r²SCAN predicts that the (011) surface of Lu6Te2S (space group P21/c) has a surface energy γ of 0.92 J/m2.